Simulation summary

AlPtHfLi (space group No. 216), cadmium replacing aluminum, 1 in 8 by HSE06 (remark: doubtful) → net μ_spin per cell 1 μB
CdCN₂ (space group No. 166) by GW (G0W0 from r2SCAN) → calculated widest band gap in the vicinity of the Fermi level 3.805 eV, calculated energy gap between occupied and unoccupied states 3.805 eV
AuIrTi (space group No. 12), (100) face, 4.4 Å film by r2SCAN → mean NN distance 2.530 angstrom, geometric slab thickness excluding atomic radii 3.074 angstrom, min. internuclear distance 2.431 angstrom
InPd (space group No. 12), neutral indium monovacancy (next to 5 In and 6 Pd), 30-atom cell by HSEsol → density of electronic states g(E) within roughly 0.4 eV on either side of the Fermi level 0.329 states/eV per atom
W2Pt3Pd (space group Pmm2) by PET-OMAD-S (machine-learned potential) → lowest optical-branch frequency at the BZ center (negative for an imaginary mode) 74.57 cm⁻¹
Co3Pd2Ni3 (space group R3m), (11-20) surface, 3.8 Å film by r2SCAN+rVV10 → total magnetic moment per atom 1.2 μB per atom
Na2MnTeO6 (space group R3), Cr substituting for Mn, 1 in 4 by EV93 → net μ_spin per cell 11 μB, highest spin magnetic moment among all atomic sites 2.779 μB
Ti₂HfN (space group No. 65) by r2SCAN → a-axis length 4.599 angstrom, lattice constant b 8.460 angstrom, c lattice constant 3.047 angstrom
Au₉MnMg₂ (space group No. 123), neutral gold monovacancy (site 4 of 4), 24-atom cell by BEEF-vdW → density of electronic states g(E) within roughly 0.4 eV on either side of the Fermi level 0.353 states/eV per atom, spin polarization near E_F -19.47 %, net μ_spin per cell 8.995 μB, highest spin magnetic moment among all atomic sites 4.141 μB
VHfO₄ (space group No. 12) by TASK → total magnetic moment per atom 0.2 μB per atom
Ru₄Fe₂Ti₃Si₃ (space group No. 44) by PBEsol → volume 13 Å³/atom
Pd₅Ti₃ (space group No. 123), cadmium replacing titanium (next to 9 Pd and 5 Ti), 16.7% Cd by optB88-vdW → density of electronic states g(E) within roughly 0.4 eV on either side of the Fermi level 0.720 states/eV per atom
ZnCd₄S₄Te (space group No. 44) by HSE06 → calculated E_gap 1.3 eV
TlSe-type GaInTe₂ (space group No. 140), manganese replacing indium, 1 in 8 by PBEsol (remark: doubtful: the moment doesn't fit the electron count, so bands are partly filled on this k-mesh) → net μ_spin per cell 4.625 μB, highest spin magnetic moment among all atomic sites 4.542 μB
Cu₂PdY₃ (space group No. 123), neutral yttrium monovacancy (next to 4 Cu and 4 Pd), 24-atom cell by AM05 → density of electronic states g(E) within roughly 0.4 eV on either side of the Fermi level 0.754 states/eV per atom
Ga₂AuPd₂ (space group No. 127), copper replacing gold, 1 in 6 by r2SCAN → a-axis length 7.130 angstrom, c lattice constant 3.004 angstrom, doped-site bond distance d_avg, averaged over the 14 nearest neighbours 2.929 angstrom, volumetric strain based on volume per atom -0.651 %
CoCa₂O₃ (space group No. 71) by HSE06 (remark: doubtful) → calculated E_gap 2.4 eV
Bi₂O₂BrI, neutral antisite iodine on the bromine sublattice in a sheet, 24-atom cell, from the pure elements by r2SCAN+D4 → ΔE_f 0.5 eV
CuNiIrBa (space group No. 160), (112̄0) face, 8.4 Å film by r2SCAN → electron work function 3.4 eV
RhGe4 (space group P3121) by WC (remark: doubtful: it includes the strain energy of another functional's geometry) → enthalpy of formation -0.2 eV atom⁻¹
HfCo₂Si₂ (space group No. 69) by PBEsol (remark: doubtful: it relaxed to a cell whose proportions differ from the given one's by over 8%) → volume 13 Å³/atom
HfZr2S3Se3 (space group R3) by PET-OMAD-S+D3(BJ) (machine-learned potential) → volume 21 Å³/atom
Rh3InGaS2 (space group R-3m) by PBEsol → C33 213.5 GPa, C44 39.57 GPa, highest Gamma-point phonon wavenumber of the calculated cell 453.1 cm⁻¹, Voigt-Reuss-Hill Poisson ratio ν_VRH 0.311, v_L (polycrystal) 5.000 km/s, shear sound speed (polycrystalline) 2.618 km/s
Co₂Ge₃O₈ (space group No. 12), (100) face, 9.5 Å film by r2SCAN → highest spin magnetic moment among all atomic sites 2.595 μB
PtPd₃CoFe₅ (space group No. 25) by EAM (force field) → volume 13 Å³/atom
Al₈Ni₄Co₂RuIr (space group No. 42) by r2SCAN (remark: doubtful: the average over energy may be far from the value at the Fermi level itself, and can even change the other way) → density of electronic states g(E) within roughly 0.4 eV on either side of the Fermi level 0.333 states/eV per atom
Al₄AuPt (space group No. 123), neutral aluminum monovacancy, 24-atom cell by r2SCAN → average outward displacement of the defect's nearest neighbors 0.008 angstrom, largest host-atom relaxation distance 0.088 angstrom
AlGa₅As₅Sb (space group No. 6), neutral gallium monovacancy (site 4 of 5), 24-atom cell by HSE06 → calculated widest band gap in the vicinity of the Fermi level 0.325 eV, calculated energy gap between occupied and unoccupied states 0.000 eV
AgY₂NaSe₄ (space group No. 10), cadmium replacing silver, 1 in 4 by PET-OMat-S (machine-learned potential) → substitution energy E_sub -0.1 eV
Al3NP2 (space group P-4m2), neutral N-on-P antisite (site 1 of 3), 48-atom cell, from the pure elements by LDA (remark: doubtful: it includes the strain energy of another functional's geometry) → ΔE_f -1.3 eV
PdMoTi₂ (space group No. 225) by r2SCAN → density of electronic states g(E) within roughly 0.4 eV on either side of the Fermi level 0.535 states/eV per atom
Zn₃Be₂SSe₄ (space group No. 8), (010) face, 3.8 Å film by HISS → EA 2.6 eV